Simulation summary

r²SCAN+rVV10 gives the (210) surface of BaTe2 (space group Pnma) (ending in Ba over 2 Te, from the bulk band edges) a VBM depth below vacuum of 4.19 eV. HSE predicts that a (0001)-oriented BaCaAg2As2 surface (space group P-3m1) (half a plane of Ba termination above As, from the bulk band edges) (remark: The ionisation energy lies outside the usual range, so it may be wrong) has a VBM depth below vacuum of 1.20 eV.